DFT (PBEsol) predicts that Ni2Cu4Al (R3m) (-0.8% equibiaxial strain in (0001)) has an average volume per atom of 11.3 Å³ per atom.
PET-OMAD-S+D3(BJ) (machine-learned potential) predicts that C6H5FN2 (P-1) (at 4 GPa) has an average volume per atom of 8.1 Å³ per atom.
CHGNet 0.3.0 (machine-learned potential) gives FeNi2Au (R-3m) (+1.5% biaxial strain in the (0001) plane) an average volume per atom of 13.5 Å³ per atom.
HSE12s gives Gd2Zn2In (P4/mbm) an average volume per atom of 23.9 Å³ per atom.
HSE06+D3 gives Au2N4TeSe (P-1) (P-1 order with 100% unlike pairs) an average volume per atom of 26.4 Å³ per atom.
r2SCAN meta-GGA predicts that AgSb (Cmcm) has an average volume per atom of 22.7 Å³ per atom.
r2SCAN+SOC predicts that TaTiCo3Cu (R3m) has an average volume per atom of 12.4 Å³ per atom.
PET-OMat-S (machine-learned potential) gives Ba2SrCu3As3 (R32) (+1% strain applied along the [11-20] axis) an average volume per atom of 24.9 Å³ per atom.
PET-OMat-S (machine-learned potential) predicts that TaNi7 (I4/mmm) has an average volume per atom of 11.6 Å³ per atom.
PET-OMat-S (machine-learned potential) predicts that Co5Ni2 (I4/mmm) (at 2 GPa) has an average volume per atom of 10.7 Å³ per atom.
r2SCAN meta-GGA gives Sr2CaB2Se6 (C2/m) an average volume per atom of 26.2 Å³ per atom.
r2SCAN0 gives RbNa5As2 (Immm) an average volume per atom of 31.5 Å³ per atom.
SG4 predicts that NaLiTa2O6 (R3) (R3 ordered phase, 46% dissimilar pairs) has an average volume per atom of 12.1 Å³ per atom.
r2SCAN meta-GGA gives AgTlO2 (R-3m) (+1.2% equibiaxial strain in (11-20)) an average volume per atom of 16.5 Å³ per atom.
DFT (PBEsol) predicts that CaRhCoP2 (I-4m2) has an average volume per atom of 14.5 Å³ per atom.
HISS predicts that MgCoNi3O8 (R-3m) (-3% equibiaxial strain in (11-20)) (remark: doubtful: the cell isn't fully relaxed) has an average volume per atom of 9.5 Å³ per atom.